Computed values

Compound	Space group	Theory	Formation enthalpy [eV per atom]	measured
Rb2BaNb2O7 (rubidium barium niobium oxide)	C2/m	r²SCAN	-2.86	-
P	P63/mmc	r²SCAN+D4	0.08	P (red): formation enthalpy = -17.6 kJ/mol (298.15 K)
YNbPt6 intermetallic	P4/mmm	r²SCAN	-0.89	-
Ba2Ge3	Cmcm	r²SCAN	-0.61	-
Cs2PdC2 (cesium palladium carbide)	P-3m1	r²SCAN	-0.05	-
Mg2CdZnS4 (magnesium cadmium zinc sulfide)	Pmn21	r²SCAN	-1.27	-
MgZn4Se5 (magnesium zinc selenide)	P3m1	r²SCAN+rVV10	-0.94	-
monocalcium aluminate	P21/m	r²SCAN	-3.34	CaAl2O4 (monoclinic, P21/c): formation enthalpy = -2323 kJ/mol, or -3.439 eV/atom
magnesium tetraboride	Pnma	HSE06+D3	-0.18	formation enthalpy = -25.1 kcal/mol (298 K, high-temperature equilibrium)
GdNbRu2 intermetallic	P4/mmm	r²SCAN	-0.31	-
Au2Cd3	I4/mmm	r²SCAN	-0.17	-
SrGe2O5	C2/c	r²SCAN	-2.21	-
monoclinic LaPt2Ge2	P21/c	r²SCAN	-1.04	-
K3AlO3 (potassium aluminum oxide)	C2/m	r²SCAN	-2.18	-
Fe2BiO (iron bismuth oxide)	I41/amd	r²SCAN	-0.31	-
NiCr2S4 (nickel chromium sulfide)	C2/m	r²SCAN	-0.89	-